According to r2SCAN with HSE06 band edges, Sc3Si5 on Si(001), with segregated W (remark: this method failed its lab check) has an electron injection barrier of 0.03 eV and a hole injection barrier of 1.09 eV.
According to r2SCAN+rVV10, Ag(001) on Si-ended CoSi(111) (FeSi structure) has an ideal work of separation of 2.33 J/m², a work of adhesion Wad (at most 2γ_metal) of 2.33 J/m², a θc of 37 degrees and an interfacial distance of 1.43 Å.